With HSE06 hybrid DFT, we obtain for V substituting for Y (site 1 of 2) in cubic Y2O3 [Ia-3] (1 in 16) (remark: doubtful) a calculated widest DOS gap near the Fermi level E_F of 3.356 eV. Measurements on undoped Y2O3 (Ia-3) find a band gap of 5.5 eV. With N12, we obtain for a neutral N vacancy (next to 3 Ge) in SnGe5N8 [I-4] (28-atom cell) (remark: doubtful: the moment doesn't fit the electron count, so bands are partly filled on this k-mesh) a calculated widest DOS gap near the Fermi level E_F of 0.613 eV and a calculated ε(lowest unoccupied) − ε(highest occupied) of 0.000 eV.